Formula	Space group	Case	Functional	Remark	Result
zinc-blende ZnS	F-43m	complex formed by Al at the Zn position and Cl at the S position (Al<sub>Zn</sub>–Cl<sub>S</sub>)	HSE06	the host may rearrange around Al_Zn–Cl_S(0)	metastable (0/1+) level relative to the valence band maximum 2.57 eV; metastable (0/1+) level's depth below the conduction band minimum 0.80 eV
Ba<sub>3</sub>Al(BO<sub>3</sub>)<sub>3</sub>	R-3	N at the O position (N<sub>O</sub>), Wyck. 18f, x/a = 0.03, y/b = 0.89, z/c = 0.13	HSE06	-	(0/1+) level relative to the valence band maximum 0.62 eV; (0/1+) level's depth below the conduction band minimum 5.72 eV; (1-/0) level relative to the valence band maximum 2.61 eV; (1-/0) level's depth below the conduction band minimum 3.73 eV
Cu<sub>2</sub>CoF<sub>8</sub>	P-1	-	r2SCAN+U+rVV10	-	minimum Co–F interatomic distance 1.84 angstrom; minimum Cu–F interatomic distance 1.87 angstrom
Sn<sub>3</sub>(P<sub>2</sub>O<sub>7</sub>)<sub>2</sub>	P2<sub>1</sub>/c	(11-1) facet, top layer O, then SnO, P and SnO	r2SCAN	-	surface formation energy 0.22 J/m2
kesterite AgCuZnSnSe<sub>4</sub>	-	N at the Se position (N<sub>Se</sub>), in the growth limit that most favours this defect	r2SCAN+rVV10 with HSE06 band edges	-	midgap formation energy 3.21 eV
MgZnSe2	P-4m2	Mg vacancy, in the growth that favours it most	r2SCAN+rVV10 with HSE06 band edges	further charges may be stable	E<sub>f</sub>(q = +3, E<sub>F</sub> = E<sub>VBM</sub>) 1.24 eV; E<sub>f</sub>(q = +2, E<sub>F</sub> = E<sub>VBM</sub>) 1.26 eV; E<sub>f</sub>(q = 0, E<sub>F</sub> = E<sub>VBM</sub>) 2.49 eV; E<sub>f</sub>(q = -1, E<sub>F</sub> = E<sub>VBM</sub>) 3.00 eV; E<sub>f</sub>(q = -2, E<sub>F</sub> = E<sub>VBM</sub>) 4.51 eV
Ag<sub>2</sub>CdGeTe<sub>3</sub>Se	Cm	(010) facet, top layer AgTe, then AgTe	r2SCAN+rVV10	-	workfunction 5.43 eV
silicon oxide phosphate	R-3	Mn at the Si position (Mn<sub>Si</sub>)	HSE06	-	(0/1+) level relative to the valence band maximum 0.54 eV; (0/1+) level's depth below the conduction band minimum 7.31 eV; (1-/0) level relative to the valence band maximum 1.92 eV; (1-/0) level's depth below the conduction band minimum 5.93 eV; (2-/1-) level relative to the valence band maximum 4.18 eV; (2-/1-) level's depth below the conduction band minimum 3.66 eV
sinoite (disilicon dinitride oxide)	-	complex formed by F at the O position and P at the Si position (F<sub>O</sub>–P<sub>Si</sub>)	r2SCAN	the host may rearrange around F_O(0)	binding energy E<sub>b</sub> (> 0 is attractive) for (F<sub>O</sub>–P<sub>Si</sub>)<sup>1+</sup> formed from F<sub>O</sub><sup>0</sup> + P<sub>Si</sub><sup>1+</sup> 1.22 eV
beta-Si3N4	P63/m	Ge on Si's site next to Mg on Si's site	HSE06	the host may rearrange around Ge_Si–Mg_Si(+1); shallow levels aren't counted	most positive stable charge state 1 e
Al<sub>8</sub>O<sub>5</sub>(BO<sub>4</sub>)(BO<sub>3</sub>)<sub>3</sub>	C2/m	(100) facet, top layer O (out of 3 O), then O (out of AlO<sub>5</sub>), half a layer of Al, O, AlO<sub>4</sub> (out of AlO<sub>5</sub>), 2 O (out of 3 O) and B	r2SCAN	-	surface formation energy 1.16 J/m2
monoclinic zirconium oxide	P2<sub>1</sub>/c	complex formed by N at the O position and Ta at the Zr position (N<sub>O</sub>–Ta<sub>Zr</sub>)	PBE0	-	binding energy E<sub>b</sub> (> 0 is attractive) for (N<sub>O</sub>–Ta<sub>Zr</sub>)<sup>5+</sup> formed from N<sub>O</sub><sup>4+</sup> + Ta<sub>Zr</sub><sup>1+</sup> -0.73 eV; binding energy E<sub>b</sub> (> 0 is attractive) for (N<sub>O</sub>–Ta<sub>Zr</sub>)<sup>3+</sup> formed from N<sub>O</sub><sup>2+</sup> + Ta<sub>Zr</sub><sup>1+</sup> -0.22 eV; binding energy E<sub>b</sub> (> 0 is attractive) for (N<sub>O</sub>–Ta<sub>Zr</sub>)<sup>0</sup> formed from N<sub>O</sub><sup>1-</sup> + Ta<sub>Zr</sub><sup>1+</sup> 0.50 eV; binding energy E<sub>b</sub> (> 0 is attractive) for (N<sub>O</sub>–Ta<sub>Zr</sub>)<sup>1-</sup> formed from N<sub>O</sub><sup>1-</sup> + Ta<sub>Zr</sub><sup>0</sup> 0.14 eV
BaAg<sub>2</sub>S<sub>2</sub>	P-3m1	La at the Ba position (La<sub>Ba</sub>)	HSE06	-	(0/1+) level relative to the valence band maximum 1.95 eV; (0/1+) level's depth below the conduction band minimum 0.01 eV
stannite CZGSe	I-42m	H at an interstitial site (H<sub>i</sub>), in the growth limit that most favours this defect	r2SCAN with HSE06 band edges	-	E<sub>f</sub>(q = +1, E<sub>F</sub> = E<sub>VBM</sub>) 1.27 eV; E<sub>f</sub>(q = 0, E<sub>F</sub> = E<sub>VBM</sub>) 2.07 eV; E<sub>f</sub>(q = -1, E<sub>F</sub> = E<sub>VBM</sub>) 2.91 eV
M'-type yttrium orthotantalate	-	Ta-on-Y antisite defect (Ta<sub>Y</sub>)	HSE06	-	(2-/1-) level relative to the valence band maximum 5.22 eV; (2-/1-) level's depth below the conduction band minimum 0.45 eV; (3-/2-) level relative to the valence band maximum 5.61 eV; (3-/2-) level's depth below the conduction band minimum 0.06 eV
LaCuMgFeO<sub>6</sub>	Pc	(010) facet, top layer 2 O, then MgO, from the bulk band edges	HSE06	-	electron affinity χ 6.12 eV
Y<sub>2</sub>Mg<sub>17</sub>	R-3m	(01-12) facet, top layer half a layer of Mg, then 3 Mg and 3 Mg	r2SCAN	-	workfunction 3.61 eV
BiGaAl2O6	C2/c	(001) surface, ending in O over O and Al	r2SCAN	-	isotropic surface stress f (tensile positive) 1.3 N/m
ordered Hf<sub>0.5</sub>Zr<sub>0.5</sub>O<sub>2</sub>	Pc	complex formed by Al at the Zr position and La at the Hf position (Al<sub>Zr</sub>–La<sub>Hf</sub>), long-range-ordered alloy	PBE0	-	binding energy E<sub>b</sub> (> 0 is attractive) for (Al<sub>Zr</sub>–La<sub>Hf</sub>)<sup>2-</sup> formed from Al<sub>Zr</sub><sup>1-</sup> + La<sub>Hf</sub><sup>1-</sup> 0.13 eV
molybdic oxide	P6<sub>3</sub>/m	Ta at the Mo position (Ta<sub>Mo</sub>)	r2SCAN with HSE06 band edges	-	PL FWHM (300 K, electron capture, initial charge 0) 0.78 eV
C2S	P2<sub>1</sub>/c	(010) facet, top layer Ca, then O, O, Ca and O, from the bulk band edges	r2SCAN	-	ionization energy 5.07 eV
walstromite (BaCa<sub>2</sub>Si<sub>3</sub>O<sub>9</sub>)	-	Al at the Si position (Al<sub>Si</sub>), lattice site 2i, frac. coords [0.38, 0.4, 0.78]	r2SCAN with HSE06 band edges	further charges may be stable	PL FWHM (300 K, electron capture, initial charge 0) 0.73 eV
h-ZrRuAs	-	(0001) facet, top layer Ru<sub>3</sub>As<sub>2</sub>, then Zr<sub>3</sub>As	r2SCAN	-	workfunction 4.96 eV
Ca<sub>2</sub>BiPtO<sub>6</sub>	P2<sub>1</sub>/c	(010) facet, top layer O, then O and CaO	r2SCAN	-	outward relaxation of surface O atoms relative to the slab center -0.25 angstrom